{"formula": "hexagonal GaN", "case": "Ca_Ga–In_Ga pair, charge 0, spin 1/2, about C1 symmetry, nucleus: Ca with 4 N at 2.20 to 2.26 Å, part of the defect, 2.26 Å from the atom with the most spin", "xc": "DFT-HSE06", "remark": "the isotropic part lacks core polarization", "principal ⁴³Ca hyperfine value (smallest in size) [MHz]": -5.00, "principal ⁴³Ca hyperfine value (middle in size) [MHz]": -5.08, "principal ⁴³Ca hyperfine value (largest in size) [MHz]": -26.2}